compound & symmetry & case & theory & shortest interatomic distance from Si in the bulk crystal (charge state 0) [Å] & Löwdin charge of Si in the bulk, charge state 0 [e] & bulk defect relaxation volume (q = 0) [Å^3] \\
\hline
hexagonal silicon carbide & P6$_3$mc & substitutional Si on the C site at the Si core of the 30° Shockley partial on the basal plane, 4H polytype, Burgers vector 1/3⟨1-100⟩, line along ⟨11-20⟩, glide plane (0001), core structure: glide set, with its core atoms paired along the line, one defect per 12.3 Å of line & DFT-r2SCAN & 2.15 & -0.21 & 15.7 \\
cubic carbon & Fd$\bar{3}$m & C-site Si impurity at the Frank partial bounding an extrinsic stacking fault, Burgers vector 1/3⟨111⟩, line along ⟨110⟩, fault plane (111), core structure: 5/7 ring, with every atom fourfold, one defect per 10.1 Å of line & DFT-r2SCAN & 1.72 & 1.27 & 9.0 \\